Calculated properties

| Compound | Space group | Case | Functional | Remark | Result |
|---|---|---|---|---|---|
| methyl-terminated amorphous SiO2 (model SiOCH, 2.8 Si-CH3 nm⁻² and 1.4 OH nm⁻²) with MoOF4 chemisorbed via O-H* + MoOF4 → O-MoOF3* + HF | - | reaction MoOF3* + H2 → MoHOF2* + HF, slab cell with a surface area of 1.45 nm² | r2SCAN+rVV10 | one patch of a glass that a learned potential made; the reference surface relaxed to a lower form; the slab may have a lower form | product-state length of the newly formed Mo–H bond 1.70 Å |
| P21/c monoclinic Hf0.5Zr0.5O2 with 6.25% Al and 3.12% Si cation-site substitution and 1.56% compensating O-site vacancies | - | zero stress, one Zr15Hf14Al2SiO63 special quasirandom structure (SQS) | HSE06 hybrid DFT | - | direction-averaged clamped-strain static permittivity 17.6; lowest principal static dielectric constant at constant strain 15.3; middle eigenvalue of the static dielectric tensor at fixed strain 17.9; largest principal static εr at constant strain 19.7 |
| reaction HI* → H* + I* on Al-terminated θ-CuAl2(001) precovered with 10.9 F per nm² | - | lateral cell area: 1.46 nm² | harmonic transition-state theory on optB88-vdW//rev-vdW-DF2 | the same calculation in rev-vdW-DF2 missed its lab check on clean surfaces' barriers; the layer has a lower arrangement that the search missed; the surface itself rearranges; counts from the reactant's rearranged layer; the top may be too high, as its layer is in a higher form than the reactant's; the search may have missed a lower arrangement of the layer; may include a further rebuilding of the surface; any barrier to entering the layer is left out; only an estimate, as no saddle converged | log10 of the reactive uptake coefficient at 300 °C, excluding site blocking by the layer -2.2 |
| bare (111) face of copper | - | reaction Ta(NMe2)5 → C10H29N5Ta* + H* (by C-H scission; Ta(NMe2)5 = pentakis(dimethylamido)tantalum) at a full inhibitor layer of acetylacetone (enol) (bound by Hacac → C5H7O2* + ½ H2; 2.7 per nm²), less one molecule per cell,, slab cell with a surface area of 1.48 nm² | r2SCAN+rVV10 | an unconfirmed saddle; the inhibitors move aside, over an unknown barrier | interatomic distance between the reacting carbon and hydrogen atoms at the transition state 1.75 Å; interatomic distance between the reacting hydrogen and copper atoms at the transition state 1.85 Å; interatomic distance between the reacting carbon and copper atoms at the transition state 3.03 Å |
| YIrSn | Pnma | DFT-r2SCAN optimised structure, b0 < a0 < c0 | LAK + Boltzmann transport with a constant mean free path | the same calculation in r2SCAN missed its lab check; so anisotropic that a polycrystal's value can lie far from the mean | single-band carrier concentration at 295 K from the absolute value of the mean RH 6.43 ×10²² cm⁻³; Hall mobility at 295 K divided by the mean free path in nm 0.546 cm2/V·s |
| missing O atom with H added, near the boundary of amorphous SiO2 on amorphous InGaZnO4 (model 2) | - | 0.4 Å deep in a-SiO2, measured from interface 1 | HSE06 hybrid DFT | one site in one model; includes a wider rearrangement of the stack; the passivant doesn't stay bonded at the defect; an unsure charge correction; its depth differs with its charge; not checked against measurements | H dissociation energy to interstitial H 5.0 Å into a-SiO2, EF at the VBM of a-InGaZnO4 1.69 eV |
| zinc-blende GaAs | F-43m | substitutional silicon impurity at the gallium site, charge +1, atom: As with 1 Si at 2.39 Å and 3 Ga at 2.49 Å, 2.4 Å from the defect | HSE06 ΔSCF on r2SCAN geometries | such values missed their lab check; one k-point can split like atoms by about 0.3 eV | ΔBE(As 3d) vs. defect-free bulk 0.59 eV |
| one Ni adatom on unsupported monolayer 1H-MoS2 with both S sites of one vertical column occupied by O | - | - | HSE06+rVV10 on r2SCAN+rVV10 geometries | the same calculation in r2SCAN+rVV10 missed its lab check | transition-state energy for penetration relative to the free atom 1.19 eV; energy relative to an adatom on the pristine sheet at the transition state for passing through 3.50 eV |
| gaseous CFClI2 | - | name: chlorofluorodiiodomethane | ωB97M-V//ωB97X-D3(BJ) | - | I 5p character of the excess-electron orbital in the relaxed anion 53 %; C 2p character of the excess-electron orbital in the relaxed anion 17 %; C 2s character of the excess-electron orbital in the relaxed anion 17 %; Cl 3p character of the excess-electron orbital in the relaxed anion 6 %; rms radius of the added electron's orbital at the anion equilibrium geometry 2.3 Å |
| GaN | P6_3mc | cadmium at a substitutional gallium site at the extrinsic stacking fault on the (0001) plane, net charge -1 e | r2SCAN meta-GGA | not checked against measurements | dopant segregation energy at the site closest to the fault plane, taken from the side of the polar fault with the lower dopant energy, negative values meaning segregation is favored 0.191 eV; minimum segregation energy over sites near the planar fault, for the side of the polar fault on which the defect has the lower energy, negative if bound to the fault 0.023 eV |
| bare (0001)-oriented Ru | - | band of the Ru-O stretch of O bonded to Mo and Ru (one mode per cell) at the reacting site after the step MoOCl4 → MoOCl3* + Cl*, A_cell = 1.0 nm² | rev-vdW-DF2 | not checked against measurements; the product may have lower forms | integrated IR absorption intensity per cell, polarised along the surface normal 1.3 km/mol |
| amorphous multicomponent oxide with In, Ga and Zn cations in a mole ratio of 5:1:3 | - | Zn atom (neighbours O at 1.93, 2.02 and 2.06 Å; H at 1.64 Å; nearest metal Zn at 2.74 Å; 1.64 Å from the defect) at an O vacancy holding one H (charge +1; as H on metal; the missing O was bonded to 2 In and 2 Zn; nearest metals Zn at 1.7 Å, In at 2.5 Å, In at 2.7 Å, Zn at 2.8 Å and Ga at 3.1 Å) | HSE06 on r2SCAN geometries | such values missed their lab check; a learned potential made the glass; includes a lasting rearrangement of the glass; the sign means little, as η is near 1 | electric quadrupole interaction constant C_Q(⁶⁷Zn) 24.6 MHz; electric-field-gradient (EFG) asymmetry η 0.91 |
| gaseous Te(NMe2)⁺ | - | cation of: (dimethylamido)tellurium | ωB97M-V//ωB97X-D3(BJ) | spin-contaminated | spin degeneracy of the electronic ground state 1 |
| an interstitial O2 molecule in amorphous Ga2O3 | - | Fermi level at the conduction band minimum, against O2 gas | DD-PBE0 | a learned potential made the glass; not checked against measurements, and a related check on crystals missed; without dispersion | standard deviation of the formation energy across sites adjacent to voids in charge state 0 0.52 eV; standard deviation of the formation energy across sites adjacent to voids in charge state -1 0.56 eV; standard deviation of the formation energy across sites adjacent to voids in charge state -2 0.37 eV |
| a-In-Ga-Zn-O (In:Ga:Zn = 3:2:1) containing an H_i defect | - | 174-atom cell, configuration 7 | r2SCAN meta-GGA | a learned potential made the glass; the activation energy is too high, to judge by measurements | long-range diffusion barrier relative to the most stable site, q = +1 1.40 eV |
| aqueous cleavage of the Si-F bond of Si(OSiH3)3-F (a cluster model of fluorinated SiO2) by water | - | pure water, 3 explicit water molecules added, via the associative pathway | PBE0-D3(BJ)/SMD//B3LYP-D4 | this method missed its lab check; the change with temperature is unreliable | log10 of the reaction rate per bond in 1/s from the Eyring equation for pure water at 80 °C 1.5; log10 of the reaction rate per bond in 1/s from the Eyring equation for pure water at 160 °C 1.7 |
| Mo(110), with half a layer of O in threefold hollows (2×1) | - | N atom (bonded to 4 Mo of the surface) of adsorbed atomic N, coverage 0.89 per nm² | RPBE ΔSCF on r2SCAN+rVV10 geometries | not checked against measurements | N 1s binding energy shift relative to N bonded to 3 H in gas-phase NH3, with the work function of the adsorbate-free surface added -3.61 eV |
| gaseous PCl5 | - | name: phosphorus pentachloride | ωB97X-D3(BJ) | - | Hirshfeld atomic charge of P 0.32 e; algebraically smallest Hirshfeld charge of an individual chlorine atom -0.14 e; most positive chlorine Hirshfeld atomic charge -0.01 e |
| P21/c HfO2 with 6.25% of the cations replaced by Al, charge-balanced by O vacancies at 1.56% site concentration | - | polar-phase (001) in-plane lattice, ε∥ = -1%, this phase in its lowest-energy epitaxial orientation, single quasirandom Hf30Al2O63 supercell | GGA-PBEsol | not checked against measurements | shortest lattice parameter of the pseudocubic cell 4.948 Å; bpc (apc ≤ bpc ≤ cpc) 5.167 Å; longest pseudocubic lattice parameter 5.288 Å |
| Pd2Sn | Pnma | r2SCAN structure, axes b < a < c | HSE06 + Boltzmann transport with a constant relaxation time | the same calculation in r2SCAN missed its lab check on Hall coefficients for a constant mean free path; a component's sign depends on the scattering that is assumed | low-field ordinary Hall constant at 295 K for a field applied along the a direction (positive if hole-like) 0.690 ×10⁻¹⁰ m³/C; ordinary RH at 295 K (H ∥ b, low-field limit, negative if electron-like) -3.04 ×10⁻¹⁰ m³/C; low-field ordinary Hall coefficient RH at 295 K for B ∥ c 1.88 ×10⁻¹⁰ m³/C; orientation-averaged normal Hall coefficient at 295 K (low field, negative for n-type conduction) -0.156 ×10⁻¹⁰ m³/C |
| gaseous RuH2(CO)4 | - | name: tetracarbonyldihydridoruthenium | ωB97X-D3(BJ) | - | ruthenium–hydrogen distance (centre to ligand) 1.628 Å; distance from the Ru centre to the nearest ligand C atom 1.938 Å; longest center-to-ligand Ru–C distance 1.972 Å; narrowest C–Ru–C angle 97 degrees; max. bond angle C-Ru-C 159 degrees; smallest ∠(C–Ru–H) 82 degrees |
| bare Ir(111) | - | reaction Cl* + SiMe3* → SiMe3Cl (ligand's removal by a reducing agent's fragment; following SiMe3Cl → SiMe3* + Cl*; the grafted Si is bonded to one Ir of the surface), 1.02 nm² cell | r2SCAN+rVV10 | - | ZPVE correction to the activation barrier 0.01 eV; difference in zero-point energy between the separated products and the reactant state (products minus reactant) 0.02 eV |
| N* on Pt(111) | - | 2.1 N/nm², most stable site | rev-vdW-DF2 | - | smallest of the three nitrogen vibration frequencies in the rigid-lattice approximation 482 cm^-1; median of the three nitrogen vibration frequencies in the rigid-lattice approximation 495 cm^-1; ν_max(N) (highest of 3 modes, fixed host) 498 cm^-1 |
| 2×1-reconstructed silicon (100) surface with each dimer capped by one NH2 and one H, every NH2 at the same end along the row | - | reaction NH2* + aniline → NHPh* + NH3 (surface group's replacement), lateral cell size 1.18 nm² | HSE06-D3(BJ)//r2SCAN+rVV10 with a ωB97M-V cluster correction | not checked against measurements | activation energy Ea measured from the adsorbed state 1.56 eV; ΔE‡ relative to separated reactants 0.92 eV; ΔE‡_rev (adsorbed products → TS) 1.56 eV; overall kinetic barrier (largest E_later − E_earlier over all pairs of states, counting desorption) 1.56 eV |